First-principles data

Task: estimate the DFT-HSE06 result for SrZrTi₂O₇ (#5).
Answer: heat of formation -3.35 eV/atom